Calculated properties

formula & space group & case & method & result \\
\hline
FeNb$_{2}$O$_{3}$ & No. 123 & - & DFT-PBEsol & bulk modulus 219 GPa \\
BiSc$_{4}$Te$_{3}$ & No. 139 & (100)-oriented surface & r2SCAN+rVV10 & surface energy 0.6 J/m² \\
GdIn$_{31}$O$_{48}$ & No. 1 & - & DFT (r2SCAN) & density 6.99 g/cm³; energy above competing phases 52 meV/atom; cohesive energy 4.54 eV/atom \\
Na$_{2}$(NO$_{2}$)(NO$_{3}$) & No. 5 & (31$\bar{1}$)-oriented surface & DFT (r2SCAN) & surface energy 0.3 J/m² \\